Computed values

A Zr-on-Np substitution in cubic Al2 Np1 (space group Fd-3m) (1 in 8) was studied in PBEsol, where its substitutional energy equals -1.23 eV.
Within vdW-DF-cx, Ru substituting for Fe (site 2 of 2) in LiFeO3 (space group P1) (1 in 6) (remark: not the ground state; doubtful: it includes the strain energy of another functional's geometry) is found to have a substitutional energy of 0.60 eV.
Within PET-MAD-S 1.6 (machine-learned potential), a Sn-on-In substitution (site 2 of 2) in triclinic As1 Ga6 In2 Sb7 (space group P1) (1 in 6) is found to have a substitutional energy of 0.53 eV.
Within r²SCAN, a Sb-on-Se substitution in monoclinic Au1 Se1 Tl1 (space group C2/m) (1 in 12) is found to have a substitutional energy of 1.37 eV.
Au substituting for Mo in gamma-MoC (space group P-6m2) (1 in 18) was studied in MACE-MPA-0 (machine-learned potential), where its substitutional energy equals 4.20 eV.
Within MS1, Zn substituting for Cu (site 2 of 2) in Cu3SbTe4 (space group I-42m) (1 in 12) (remark: doubtful: it includes the strain energy of another functional's geometry) is found to have a substitutional energy of -0.38 eV.
An Al-on-Ge substitution in tetragonal Ge1 Ni5 Si1 (space group P4/mmm) (1 in 4) was studied in MACE-MPA-0 (machine-learned potential), where its substitutional energy equals -0.60 eV.
Within mBEEF, a Rh-on-Al substitution in tetragonal Al2 Ru1 (space group I4/mmm) (1 in 18) is found to have a substitutional energy of 0.50 eV.
A Ba-on-Mg substitution in cubic MgO2 (1 in 16) was studied in HSE06, where its substitutional energy equals 1.89 eV.
Within MACE-MPA-0 (machine-learned potential), a Ge-on-In substitution in tetragonal Ba1 In2 Sb1 (space group P4mm) (1 in 16) is found to have a substitutional energy of 0.49 eV.
Within PBEsol, V substituting for Zn in Hg3ZnTe4 (space group R3m) (1 in 4) is found to have a substitutional energy of 1.37 eV.
An Ir-on-Pt substitution in trigonal Pt1 Rh2 (space group P-3m1) (1 in 9) was studied in MS-B86bl (remark: doubtful: it includes the strain energy of another functional's geometry), where its substitutional energy equals 0.11 eV.
Within SevenNet-0 (machine-learned potential), Co substituting for Fe in Mn3FeAl4 (space group P4/mmm) (1 in 4) (remark: doubtful: it relaxed to a cell whose proportions differ from the given one's by over 8%) is found to have a substitutional energy of -0.70 eV.
A Te-on-Se substitution (site 1 of 4) in monoclinic Se8 Ta1 Ti1 Zr2 (space group C2/m) (1 in 16) was studied in r²SCAN+D3(BJ), where its substitutional energy equals 0.67 eV.
Co substituting for Cu in WPd3Cu2 (space group P4/mmm) (1 in 8) was studied in SevenNet-l3i5 (machine-learned potential), where its substitutional energy equals 0.54 eV.
Within PBEsol, Zn substituting for In (site 2 of 4) in Ni6CuIn5 (space group P-6m2) (1 in 15) is found to have a substitutional energy of 0.11 eV.